DFT results

Crystal & Symmetry & System & Functional & Remark & Result \\
\hline
GeSiW & #123 & - & LAK & - & volume 14.4 Å³/atom \\
HfMo$_{3}$N$_{4}$ & #139 & - & r²SCAN+D3(BJ) & - & density of states within about 0.2 eV of the Fermi level 0.624 states/eV per atom \\
tetragonal O$_{2}$Zr & - & +3% shear strain between [100] and [001] & SCAN & - & energy relative to the unstrained cell 1.021 meV/atom; shear stress 0.985 GPa \\
Cl$_{3}$RbV & #194 & - & HSE06 hybrid DFT & not the ground state & net magnetic moment 0.60 μB/atom \\
SrIrFeGe2 & I-4m2 & - & BEEF-vdW & doubtful & volume 19.0 Å³/atom \\
AsBa$_{2}$Cl & #123 & - & PET-MAD-S 1.6 (machine-learned potential) & - & elastic constant C44 15.15 GPa; Poisson's ratio (Hill average) 0.231; longitudinal speed of sound in a polycrystal 3.755 km/s; transverse speed of sound in a polycrystal 2.221 km/s; elastic Debye temperature 221.9 K \\
ClSV & #12 & - & TM & - & density of states within about 0.2 eV of the Fermi level 0.434 states/eV per atom; spin polarisation near the Fermi level -46.42 %; largest spin moment on one atom 0.522 μB \\
CGe$_{3}$ & #115 & - & DFT (PBEsol) & - & formation energy 0.53 eV/atom \\
Ni2CuIn & P4/mmm & - & r2SCAN meta-GGA & - & density of states within about 0.2 eV of the Fermi level 0.349 states/eV per atom; mean Fermi velocity 4.513 10⁵ m/s; shear modulus (Hill average) 69.29 GPa; Young's modulus (Hill average) 181.9 GPa; elastic constant C11 226.4 GPa; elastic constant C12 118.5 GPa \\
Ta$_{5}$V$_{3}$ & #123 & - & OFR2 & - & volume 16.1 Å³/atom \\
AgCl$_{6}$CsFrSc & #216 & - & r2SCAN meta-GGA & - & volume 29.0 Å³/atom \\
CuScSi & #194 & -1.6% biaxial strain in the (0001) plane & PET-MAD-S 1.6 (machine-learned potential) & - & lowest optical phonon at the zone centre (negative if imaginary) -106.8 cm⁻¹ \\
Cd$_{6}$SSe$_{2}$Te$_{3}$ & #6 & - & DFT (PBEsol) & - & lowest optical phonon at the zone centre (negative if imaginary) 26.32 cm⁻¹ \\
CN$_{3}$Ta$_{2}$Ti$_{2}$ & #156 & - & r2SCAN meta-GGA & - & formation energy -1.19 eV/atom \\
AlBa$_{2}$Ga & #160 & - & rVV10 & - & calculated band gap 0.00 eV \\
AsGa$_{4}$InSb$_{4}$ & #160 & - & PET-OMat-S (machine-learned potential) & - & lowest optical phonon at the zone centre (negative if imaginary) 28.71 cm⁻¹ \\
D022 Ga$_{3}$Nb & - & +1.6% uniaxial strain along [001], other dimensions held & PBEsol+SOC & - & density of states within about 0.2 eV of the Fermi level 0.169 states/eV per atom; mean Fermi velocity 3.376 10⁵ m/s \\
H & #139 & - & HSE06+D3 & doubtful: two programs disagree under rVV10 & volume 10.6 Å³/atom \\
Al$_{2}$GaP$_{2}$Sb & #119 & at 4 GPa & SCAN & - & volume 22.0 Å³/atom \\
BaBiO$_{6}$V & #149 & - & DFT (PBEsol) & - & lowest optical phonon at the zone centre (negative if imaginary) -72.15 cm⁻¹ \\
YMnRuSi2 & I-4m2 & - & DFT-LDA & - & net magnetic moment 0.52 μB/atom \\
CuHfN2 & I41/amd & - & r²SCAN+rVV10 & - & volume 11.3 Å³/atom \\
MgTiRhIn & F-43m & - & DFT (PBEsol) & - & lowest optical phonon at the zone centre (negative if imaginary) 155.7 cm⁻¹; birefringence (extraordinary less ordinary index) 0.000 \\
Hg3ZnSeTe3 & Pm & - & DFT (PBEsol) & - & volume 31.3 Å³/atom \\